Calculated properties

We ran GGA-PBEsol on the (100) surface of α-cristobalite SiO2 (P43212) (12.6 Å film) and found that its avg. NN distance r_NN is 1.589 Å, its slab thickness between the outermost nuclei is 11.20 Å and its shortest nearest-neighbor distance is 1.529 Å.
When a (1 1 0) slab of Ni2Pt (I4/mmm) (d_slab = 9.3 Å) is calculated with GGA-PBEsol, the avg. NN distance r_NN is 2.434 Å, the slab thickness between the outermost nuclei is 7.525 Å and the shortest nearest-neighbor distance is 2.354 Å.
We ran GGA-PBEsol on a (11-20) slab of ferroelectric NbLiO3 (d_slab = 5.1 Å) and found that its avg. NN distance r_NN is 1.853 Å, its slab thickness between the outermost nuclei is 4.732 Å and its shortest nearest-neighbor distance is 1.785 Å.
We ran rev-vdW-DF2 on a 2D slab of SnGeSeTe (Pmc21) (layer count 2) and found that its avg. NN distance r_NN is 2.716 Å, its out-of-plane distance between the outermost atoms is 8.619 Å and its average interlayer spacing is 5.682 Å.